{"compound": "HfO₂/SiO₂ on (001) Si₀.₅Ge₀.₅ coherently strained to silicon", "system": "O atom (bonded to 2 Si at 1.65 to 1.66 Å with an angle of 142°; 2.1 Å from the defect's centre; 0.1 Å into the Si0.5Ge0.5 from the Si0.5Ge0.5/SiO2 interface at the channel's upper face) at a Si dangling bond (backed by one Ge, one O and one Si) with added F (charge 0; 0.2 Å into the Si0.5Ge0.5 from the Si0.5Ge0.5/SiO2 interface at the channel's upper face) in a stack", "method": "HSE06 ΔSCF", "remark": "atoms' shifts narrowly missed their lab check; one small model of the interface; the alloy is an ordered stand-in", "defect-induced shift in the O 1s binding energy of the same atom [eV]": 0.17}
{"compound": "a-SiO₂ on a-InGaZnO₄ (model 2)", "system": "O atom (bonded to 2 Si at 1.61 to 1.65 Å with an angle of 142°; 2.7 Å from the defect's centre; 1.0 Å into the amorphous SiO2 from the interface) at an O vacancy with added N (charge 0; spin moment 1 μB; 1.8 Å into the amorphous SiO2 from the interface) in a stack", "method": "PBEsol ΔSCF on HSE06 geometries", "remark": "atoms' shifts narrowly missed their lab check; one small model of the interface; the mean of any spin-split line; includes this model's interface dipole", "O 1s binding energy shift relative to the average inside the defect-free amorphous InGaZnO₄ [eV]": 1.21}
{"compound": "a-HfO₂ on a-In₃GaZn₂O₈", "system": "O atom (bonded to 1 Al at 1.88 Å, 1 Zn at 1.94 Å and 1 In at 2.11 Å; bonded to the added Al; 1.3 Å into the amorphous In3GaZn2O8 from the interface) at Al on In's site with added H (charge +1; 0.6 Å into the amorphous In3GaZn2O8 from the interface) in a stack", "method": "HSE06 ΔSCF", "remark": "atoms' shifts narrowly missed their lab check; one small model of the interface", "defect-induced shift in the O 1s binding energy of the same atom [eV]": -0.22}
{"compound": "a-ZrO₂ on a-Al₂O₃", "system": "O atom (bonded to 3 Zr at 2.08 to 2.19 Å; 2.8 Å from the defect's centre; 4.0 Å into the amorphous ZrO2 from the interface) at an O vacancy (charge +2; 5.5 Å into the amorphous ZrO2 from the interface) in a stack", "method": "PBEsol ΔSCF on HSE06 geometries", "remark": "atoms' shifts narrowly missed their lab check; one small model of the interface; includes a wider rearrangement of the stack", "O 1s binding energy shift relative to the average inside the defect-free amorphous ZrO₂ [eV]": 0.06, "O 1s initial-state shift with respect to the average binding energy in the interior of the amorphous ZrO₂ without the defect [eV]": 0.10, "final-state contribution to the O 1s core-level shift relative to the mean line inside defect-free amorphous ZrO₂ [eV]": -0.04}
{"compound": "bixbyite scandium(III) oxide", "system": "nearest-neighbor Zr_Sc–Zr_Sc pair, charge -2, on the Sc site with 6 O at 2.08 to 2.16 Å, atom: O with 2 Sc at 2.01 to 2.15 Å and 2 Zr at 2.04 to 2.14 Å, 2.0 Å from the defect", "method": "r2SCAN ΔSCF", "remark": "such values missed their lab check", "O 1s binding energy shift with respect to the pristine bulk [eV]": -0.13, "initial-state O 1s binding-energy shift with respect to the pristine crystal [eV]": -0.01, "screening contribution to the O 1s binding-energy shift with respect to the pristine crystal [eV]": -0.12}
{"compound": "a-HfO₂ on a-SiO₂", "system": "O atom (bonded to 1 H at 0.97 Å and 3 Hf at 2.27 to 2.39 Å; bonded to the added H; 2.3 Å into the amorphous HfO2 from the interface) at an O vacancy with added 2 H (charge +4; 0.3 Å into the amorphous HfO2 from the interface) in a stack", "method": "PBEsol ΔSCF on HSE06 geometries", "remark": "atoms' shifts narrowly missed their lab check; one small model of the interface; includes a wider rearrangement of the stack; an unsure alignment; the passivant doesn't stay bonded at the defect", "O 1s binding energy shift relative to the average inside the defect-free amorphous HfO₂ [eV]": 2.64, "O 1s initial-state shift with respect to the average binding energy in the interior of the amorphous HfO₂ without the defect [eV]": 1.87, "final-state contribution to the O 1s core-level shift relative to the mean line inside defect-free amorphous HfO₂ [eV]": 0.77}
{"compound": "SiO2 on Si0.75Ge0.25(001) strained to Si", "system": "O atom (bonded to 2 Si at 1.62 to 1.66 Å with an angle of 129°; 5.2 Å from the defect's centre; 0.8 Å into the amorphous SiO2 from the interface) at interstitial H (charge 0; spin moment 1 μB; 0.9 Å into the amorphous SiO2 from the interface) in a stack", "method": "PBEsol ΔSCF on HSE06 geometries", "remark": "atoms' shifts narrowly missed their lab check; one small model of the interface; the alloy is an ordered stand-in; the mean of any spin-split line", "O 1s binding energy shift relative to the average inside the defect-free amorphous SiO₂ [eV]": -1.21}
{"compound": "Al₂O₃ on In₀.₅Ga₀.₅As(001) with cation termination", "system": "O atom (bonded to 3 Al at 1.76 to 1.84 Å; 3.4 Å from the defect's centre; 2.3 Å into the amorphous Al2O3 from the interface) at a Ga dangling bond (backed by two As and one O) with added F (charge 0; 0.1 Å into the In0.5Ga0.5As from the interface) in a stack", "method": "r2SCAN ΔSCF on HSE06 geometries", "remark": "atoms' shifts narrowly missed their lab check; one small model of the interface; the alloy is an ordered stand-in", "defect-induced shift in the O 1s binding energy of the same atom [eV]": -0.05}